DFT results

| Compound | Symmetry | Method | Remark | Result |
|---|---|---|---|---|
| Ga5PAs4 | R3m | r²SCAN | - | hole effective mass m_h* harmonically averaged over directions 0.149 m0 |
| rhombohedral LaAlGa₂O₆ | R3̄, rhombohedral | GGA-PBEsol | - | hole effective mass m_h* harmonically averaged over directions 1.653 m0; Voigt–Reuss–Hill shear modulus 68.93 GPa; VRH Young's modulus 179.6 GPa; elastic stiffness constant C11 292.8 GPa; elastic stiffness constant C12 102.0 GPa |
| ZnCd3STe3 | P3m1 | r²SCAN | - | hole effective mass m_h* harmonically averaged over directions 0.237 m0 |
| cubic Sr₄H₅F₃ | P4̄3m, cubic | LDA (VWN) | - | hole effective mass m_h* harmonically averaged over directions 0.996 m0 |
| Pb3Zn3Se5Te | P3m1 | GGA-PBEsol | - | hole effective mass m_h* harmonically averaged over directions 0.634 m0 |
| orthorhombic RaBe₂AsP | Cmcm, orthorhombic | r²SCAN | - | hole effective mass m_h* harmonically averaged over directions 0.247 m0; largest normal-mode wavenumber at the simulation cell's Brillouin-zone center 550.8 1/cm; mixing enthalpy with respect to I4/mmm RaBe₂P₂ and I4/mmm RaBe₂As₂ 0.793 meV atom⁻¹ |
| hexagonal YHAt₂ | P6₃/mmc, hexagonal | r2SCAN+D3(BJ) | - | hole effective mass m_h* harmonically averaged over directions 1.057 m0 |
| monoclinic Ba₂Ag₅BiSe₆ | C2/m, monoclinic | r²SCAN | - | hole effective mass m_h* harmonically averaged over directions 0.843 m0; largest normal-mode wavenumber at the simulation cell's Brillouin-zone center 229.6 1/cm |
| monoclinic ordered Al₂Se₀.₅S₂.₅ | Cm, monoclinic | r2SCAN+D3(BJ) | doubtful | hole effective mass m_h* harmonically averaged over directions 0.571 m0 |
| KCuO | Cmcm | GGA-PBEsol | doubtful | hole effective mass m_h* harmonically averaged over directions 0.736 m0 |
| orthorhombic Mg₄Bi₆O₁₃ | Amm2, orthorhombic | MS-PBEl | doubtful | hole effective mass m_h* harmonically averaged over directions 2.139 m0 |
| Al4InNAs4 | Imm2 | GGA-PBEsol | doubtful: the gap is so narrow that the bands may be inverted | hole effective mass m_h* harmonically averaged over directions 0.353 m0 |